Calculated properties

When the Al vacancy in the terminating Al layer of C2/m CuAl(11-1) (top atoms shifted to the lowest form found in the cut's own cell, cell with β = 125°) is calculated with r²SCAN (remark: not checked against measurements; its lowest form is Al vacancy plus Al on Cu's site plus Cu on Al's site; another, rearranged cut of this plane is lower; this form of the face wouldn't be stable in equilibrium; the path runs obliquely to this direction), the jump attempt frequency along [1-10] in Vineyard's harmonic transition state theory is 370 THz and the abs(ν‡), imaginary mode at the transition state, along [1-10] is 2.0 THz.